DFT results

compound & symmetry & system & theory & remark & substitution energy E$_{sub}$ [eV] \\
\hline
Ba2LaTaO6 & R-3 & Sb substituting for Ta, 1 in 4 & DFT-PBEsol & doubtful: two programs disagree under PBEsol & 4.80 \\